## PbMn2Cl6(10-11) surface [P-31m], thickness t = 12.4 Å
r2SCAN meta-GGA results
IP: 6.44 eV

## LiTlSe2(110) surface [I-42d], thickness t = 8.4 Å
sX-LDA results
IP: 6.54 eV

## In2Al2N3P(11-20) surface [P3m1], thickness t = 8.5 Å
r2SCAN+SOC results
IP: 4.72 eV

## Sc2Te3 [R-3], (11-20) surface, 10.6 Å film
HSEsol results
IP: 5.99 eV

## GaAl4As4Sb [I-4m2], (100) surface, 4.1 Å film
r2SCAN meta-GGA results
IP: 5.27 eV

## MgCuAs(11-20) surface [P6_3mc], thickness t = 6.1 Å
mTASK results
IP: 3.97 eV

## Li2UBr6(110) surface [C2/m], thickness t = 11.3 Å
r2SCAN meta-GGA results
IP: 6.30 eV

## Ba2SrSeO6(110) surface [Fm-3m], thickness t = 11.8 Å
HSE06 hybrid DFT results
IP: 5.54 eV

## HfO2(100) surface [Pmn2_1], thickness t = 5.1 Å
GGA-PBEsol results
IP: 4.93 eV

## HfNAt, ultrathin sheet
DFT-LDA results
IP: 5.32 eV

## RaPo3(100) surface [P4/mbm], thickness t = 4.1 Å
GGA-PBEsol results
IP: 4.15 eV

## CsLaSTe [R3m], (11-20) surface, 8.9 Å film
HSE06 hybrid DFT results
IP: 4.54 eV

## CaZrO3, (010) film, about 10 Å thick (on the ordered crystal's own axes), with Mg for the outermost Ca
GGA-PBEsol results
IP: 5.17 eV

## MnPdO4, substitutional N impurity at the O site (next to 2 Mn and 1 Pd) in a sheet, 1-in-24 replacement
r2SCAN+rVV10 results
remark: not the ground state; doubtful
IP: 8.03 eV

## HfTeSe4 [C2/m], ultrathin sheet, 2 layers thick
DFT-LDA results
IP: 5.77 eV

## InSnI3(110) surface [C2/m], thickness t = 4.3 Å
SOGGA results
IP: 5.73 eV